First-principles data

Formula & Symmetry & Method & Calculated electronic band gap [eV] & measured \\
\hline
CsInTe2 & C2/c & r2SCAN, corrected for spin-orbit coupling & 1.6 & CsInTe2 (I4/mcm): band gap = 2.16 eV \\